{"formula": "isolated Li⁰–Ge⁰ atom pair", "case": "lowest electronic state found, unrestricted calculation", "xc": "scalar-relativistic r2SCAN", "⟨S²⟩ at 0.3 Å": 0.76, "⟨S²⟩ at 0.35 Å": 0.76, "⟨S²⟩ at 0.4 Å": 0.76, "⟨S²⟩ at 0.45 Å": 0.76, "⟨S²⟩ at 0.5 Å": 0.76, "⟨S²⟩ at 0.6 Å": 0.76}
{"formula": "Heusler Cu2ZrAl", "xc": "DFT-r2SCAN", "remark": "not checked against measurements", "dimensionless electron–phonon coupling λel-ph": 0.383, "λtr": 0.453, "logarithmic mean phonon energy, ω_log [meV]": 12.3}